{"compound": "Sc₂Au₃LuO₆", "space_group": "P6₃/mcm, hexagonal", "method": "HSE06", "calculated bandgap [eV]": 3.17}
{"compound": "NiW₄Si₈P₁₆", "space_group": "R3m, rhombohedral", "method": "r2SCAN+rVV10", "cell volume per atom [Å³/atom]": 18.0}
{"compound": "Zn₂Pd₄Rh₄CsAs₄", "space_group": "P4/mmm, tetragonal", "method": "optB86b-vdW", "net spin moment [μB/atom]": 0.00}
{"compound": "GaMg₂Sr₂LiN₄", "space_group": "P2₁/m, monoclinic", "system": "(101) surface plane, slab: large", "method": "the study of adsorption in HSE06 (starting from r2SCAN's structures)", "remark": "at this coverage", "DFT-HSE06 adsorption energy of atomic hydrogen [eV]": -0.87}
{"compound": "GaSe₂", "space_group": "P-1, triclinic", "system": "interstitial H atom (Hᵢ)", "method": "r2SCAN+rVV10, against HSE06's band edges", "deepest defect transition level, from the nearer of the VBM and CBM [eV]": 0.31, "E_C − E_D [eV]": 1.03, "acceptor level above the VBM [eV]": 0.31, "formation energy of H_i⁺ at the VBM [eV]": 0.61}
{"compound": "BaSr8CaSi4Se8", "space_group": "P21/m", "method": "r2SCAN", "shear modulus μ [GPa]": 25, "Young's modulus [GPa]": 63}
{"compound": "InCuO₃", "space_group": "P6₃/mmc, hexagonal", "method": "r2SCAN", "formation enthalpy [eV atom⁻¹]": -1.17}
{"compound": "SnSi₉", "space_group": "Imm2, orthorhombic", "system": "(010) surface plane", "method": "r2SCAN", "surface formation energy [J m⁻²]": 1.49}
{"compound": "Pt₃Th", "space_group": "P6₃/mmc, hexagonal", "method": "r2SCAN", "cell volume per atom [Å³/atom]": 18.8}
{"compound": "Nb4W2AgBi", "space_group": "Cmcm", "method": "r2SCAN", "net spin moment [μB/atom]": 0.00}
{"compound": "Zr2Ti2WC5", "space_group": "C2/m", "system": "dilute Cu solute", "method": "r2SCAN", "E_sol(Cu) [eV]": 1.93, "solution energy of Cu at the solubility limit [eV]": 1.93, "change in crystal volume on incorporating a single copper impurity [Å3]": 9.6, "change in heat of solution ΔH_sol on going from the elemental reference to saturation [eV]": 0.00}
{"compound": "CuGeO₃", "space_group": "R-3, rhombohedral", "method": "r2SCAN+U", "bulk elastic modulus [GPa]": 74, "measured": "CuGeO3 (orthorhombic, Pmma): bulk modulus 39.5 GPa (hydrostatic pressure medium, high-pressure X-ray diffraction)"}